compound & case & theory & remark & result \\
\hline
clean (0001) surface of cobalt & reaction RuCp2 → C10H9Ru* + H* (by C-H scission; RuCp2 = bis(cyclopentadienyl)ruthenium), cell footprint 0.84 nm², gas pressure set to 10 Pa & transition-state theory on optB88-vdW//r²SCAN+rVV10 & r2SCAN+rVV10 missed its lab check on sticking probabilities; a higher saddle may lie on the way; with estimated vibrations & log10 of the reverse rate constant in s⁻¹ at 250 °C 5.8; log10 of the reactive sticking probability at 250 °C 0.0 \\
amorphous SiO2 surface with an OH density of 4.1 nm⁻² & reaction C2H6ClSi* + H2 → C2H7ClSi + H* at a full inhibitor layer of dichlorodimethylsilane (bound by SiMe2Cl2 + H* → SiC2H6Cl* + HCl; 2.8 per nm²), cell footprint 1.45 nm², gas pressure set to 10 Pa & transition-state theory on optB88-vdW//r²SCAN+rVV10 & r2SCAN+rVV10 missed its lab check on layers' densities and losses; one patch of a glass that a learned potential made; the slab has a lower form & Arrhenius activation energy of the reaction from the adsorbed state at 250 °C 2.58 eV; log10 of the forward rate constant from the adsorbed state (s⁻¹) at 250 °C -15.0; log10 of the reverse rate constant in s⁻¹ at 250 °C -2.3; log10 of the first-order rate constant for desorption of the gaseous product in s⁻¹ at 250 °C 12.6; log10 of the reactive sticking probability at 250 °C -27.5 \\
clean (110) surface of tungsten & Mo(CO)6 adsorbed on a full inhibitor layer of aniline (bound by aniline → C6H6N* + ½ H2; 2.7 per nm²), cell footprint 1.48 nm², gas pressure set to 10 Pa & transition-state theory on r²SCAN+rVV10 & not checked against measurements; with estimated vibrations & log10(equilibrium coverage) of the molecularly adsorbed species at 250 °C, as a fraction of sites and with reactions neglected -7.3 \\
amorphous WO3 with 4.1 OH per nm² (a model of tungsten's native oxide) & reaction C4H10O3P* + H2 → BuPO3H2 + H* at a full inhibitor layer of butylphosphonic acid (bound by BuPO3H2 + OH* → PC4H10O3* + H2O; 1.4 per nm²), 1.46 nm² cell & rev-vdW-DF2//r²SCAN+rVV10 & r2SCAN+rVV10 missed its lab check on layers' densities and losses; one patch of a glass that a learned potential made & reaction energy with the products still adsorbed, referenced to the separated reactants 1.31 eV \\
clean NiAl (110) facet & MoO2Cl2 adsorbed on a full inhibitor layer of butanethiol (bound by BuSH → C4H9S* + ½ H2; 6.5 per nm²), A = 0.92 nm² per cell & r²SCAN+rVV10 & - & minimum Mo(molecule)–H(inhibitor) distance 3.05 Å; h(Mo) of the precursor above the uppermost heavy atom of the unperturbed layer 3.2 Å; net QTAIM (Bader) charge of the adsorbed species -0.31 e \\
distorted bare cubic TaN(100) surface & MoO2Cl2 adsorbed on a full inhibitor layer of bis(dimethylamino)dimethylsilane (bound by SiMe2(NMe2)2 → SiC4H12N* + C2H6N*; 1.3 per nm²), A = 1.54 nm² per cell & optB88-vdW//r²SCAN+rVV10 & not checked against measurements; includes a rearrangement of the surface; its electronic state is in doubt; the ideal slab's distortion is peculiar to this cell & molecular adsorption energy, E(surface + molecule) − E(surface) − E(molecule) -4.81 eV \\
amorphous HfO2 surface with an OH density of 6.7 nm⁻² & HfCl4 adsorbed on a full inhibitor layer of 1-hexyne (bound by BuCCH + OH* → C6H9* + H2O; 5.0 per nm²), less one molecule per cell,, A = 1.19 nm² per cell & transition-state theory on HSE06-D3(BJ)//r²SCAN+rVV10 & not checked against measurements; it binds more strongly between the inhibitors; one patch of a glass that a learned potential made; rates may be too high at low temperature; with estimated vibrations & Arrhenius activation energy of molecular desorption at 250 °C 0.58 eV; base-10 logarithm of the rate constant for desorption of the intact molecule in s⁻¹ at 150 °C 9.5; base-10 logarithm of the rate constant for desorption of the intact molecule in s⁻¹ at 250 °C 10.9; base-10 logarithm of the rate constant for desorption of the intact molecule in s⁻¹ at 350 °C 11.8 \\
native copper oxide modeled as Cu2O(100) with 5.6 bridging OH nm⁻² & reaction O-H* + MoO2(acac)2 → O-MoO2(acac)* + Hacac (MoO2(acac)2 = bis(acetylacetonato)dioxomolybdenum), A = 1.43 nm² per cell & optB88-vdW//r²SCAN+rVV10 & not checked against measurements & overall energy change of reaction from isolated reactants to isolated products -0.74 eV \\
clean (111) surface of copper & reaction Ru(tmm)(CO)3 → Ru(tmm)(CO)2* + CO* (Ru(tmm)(CO)3 = tricarbonyl(trimethylenemethane)ruthenium) at a full inhibitor layer of (dimethylamino)dimethyl(octyl)silane (bound by SiMe2(nOct)(NMe2) → SiC12H28N* + ½ H2; 1.3 per nm²), A = 1.48 nm² per cell & r²SCAN+rVV10 & not checked against measurements; the inhibitors move aside, over an unknown barrier & reaction energy with the products still adsorbed, referenced to the separated reactants -0.82 eV \\
bare Cu(111) versus α-cristobalite SiO2(101) with 4.9 single silanols per nm² & initial uptake of methoxo(methyl)bis(methylcyclopentadienyl)hafnium with no inhibitor, under 10 Pa of precursor & transition-state theory on rev-vdW-DF2//r²SCAN+rVV10 (no better than guessing on published processes) & this method missed its lab check on sticking probabilities; first steps on ideal surfaces, not a film's selectivity; the limits are for a further step that takes 1 s or no time; this approach missed its lab check on selectivity; uptake on Cu(111) may be too high & lower limit of log10 of the uptake rate on Cu(111) over that on hydroxylated cristobalite (150 °C) -10.2; lower limit of log10 of the uptake rate on Cu(111) over that on hydroxylated cristobalite (250 °C) -8.0; lower limit of log10 of the uptake rate on Cu(111) over that on hydroxylated cristobalite (350 °C) -6.5; upper limit of log10 of the uptake rate on Cu(111) over that on hydroxylated cristobalite (150 °C) -1.9; upper limit of log10 of the uptake rate on Cu(111) over that on hydroxylated cristobalite (250 °C) -1.3; upper limit of log10 of the uptake rate on Cu(111) over that on hydroxylated cristobalite (350 °C) -0.8 \\
hydroxylated monoclinic ZrO2(-111), with 4.5 bridging OH per nm², carrying the product of O-H* + Ru(EtCp)(NC4H4) → O-Ru(EtCp)* + pyrrole & reaction Ru(EtCp)* + H2 → RuH(EtCp)* + H* (with that H on an atom that held the fragment), A = 1.33 nm² per cell & ωB97M-V//r²SCAN+rVV10 & not checked against measurements; a barrierless path may exist; the precursor's own reaction is doubtful & transition-state energy relative to the separated reactants 0.39 eV \\
NH2/NH-terminated amorphous Si3N4 (4.3 NH2/nm², 4.3 NH/nm²) & reaction N-H* + Ir(acac)3 → N-Ir(acac)2* + Hacac (Ir(acac)3 = tris(acetylacetonato)iridium), A = 2.33 nm² per cell & ωB97M-V//r²SCAN+rVV10 & not checked against measurements; its edge-sharing tetrahedra may be unusually reactive; one patch of a glass that a learned potential made; the slab has a lower form & reaction energy with the products still adsorbed, referenced to the separated reactants -0.36 eV; overall energy change of reaction from isolated reactants to isolated products 1.13 eV; energy required to desorb the gaseous product 1.50 eV \\
(0001) facet of wurtzite-type ZnO bearing 5.6 bridging hydroxyl (OH) groups per square nanometer & Mo(CO)6 adsorbed, cell footprint 1.08 nm², gas pressure set to 10 Pa & transition-state theory on optB88-vdW//r²SCAN+rVV10 & not checked against measurements; the polar slab has an unscreened field & log10(equilibrium coverage) of the molecularly adsorbed species at 250 °C, as a fraction of sites and with reactions neglected -8.3 \\
clean TiN (100) facet & MoCl5 adsorbed on a full inhibitor layer of butylamine (bound by BuNH2 → C4H10N* + ½ H2; 5.6 per nm²), less one molecule per cell,, A = 1.78 nm² per cell & transition-state theory on r²SCAN+rVV10 & not checked against measurements; with estimated vibrations & Arrhenius activation energy of molecular desorption at 400 °C 3.55 eV; log10 of the pre-exponential for desorption of the adsorbed molecule without reaction, in s⁻¹, at 400 °C 19.3; base-10 logarithm of the rate constant for desorption of the intact molecule in s⁻¹ at 250 °C -15.0; base-10 logarithm of the rate constant for desorption of the intact molecule in s⁻¹ at 400 °C -7.3; base-10 logarithm of the rate constant for desorption of the intact molecule in s⁻¹ at 550 °C -2.5 \\
amorphous Al2O3 surface with an OH density of 7.2 nm⁻² & reaction [C2H5O]* + Mo(NtBu)2(NMe2)2 → NMe2* + [C2H5O]Mo(NtBu)2(NMe2) (Mo(NtBu)2(NMe2)2 = bis(tert-butylimido)bis(dimethylamido)molybdenum) at a full inhibitor layer of ethanol (bound by EtOH + OH* → C2H5O* + H2O; 5.4 per nm²), less one molecule per cell,, cell footprint 1.11 nm², gas pressure set to 10 Pa & transition-state theory on HSE06-D3(BJ)//r²SCAN+rVV10 & not checked against measurements; crowded by its periodic images; from a constrained structure, not a true saddle; one patch of a glass that a learned potential made; the constraint may raise the top; the slab has a lower form; with estimated vibrations & log10 of the forward rate constant from the adsorbed state (s⁻¹) at 250 °C -9.4 \\
native oxide of molybdenum, modeled as amorphous MoO3 with 4.1 OH per nm² & reaction O-H* + HfCl4 → O-HfCl3* + HCl at a full inhibitor layer of bis(dimethylamino)dimethylsilane (bound by SiMe2(NMe2)2 + H* → SiC4H12N* + C2H7N; 2.0 per nm²), cell footprint 1.46 nm², gas pressure set to 10 Pa & transition-state theory on rev-vdW-DF2//r²SCAN+rVV10 & not checked against measurements; from a constrained structure, not a true saddle; one patch of a glass that a learned potential made; the products lie above the transition state; the separated products may be too high; the top may be a constrained point on the way into the layer; with estimated vibrations & log10 of the net turnover frequency in s⁻¹ at 150 °C, neglecting competing reactions 3.5; log10 of the net turnover frequency in s⁻¹ at 250 °C, neglecting competing reactions 3.3; log10 of the net turnover frequency in s⁻¹ at 350 °C, neglecting competing reactions 3.1 \\